Simulation summary

ZnMe2 adsorbed on Si(100)-(2×1), with one Cl on each dimer atom (undissociated, 0.85 molecules/nm²) was studied in r²SCAN+rVV10 (remark: at best metastable, as a reacted form is lower in r2SCAN+rVV10), where its minimum nonbonded Zn(ads)···Cl(surf) distance equals 3.31 angstrom.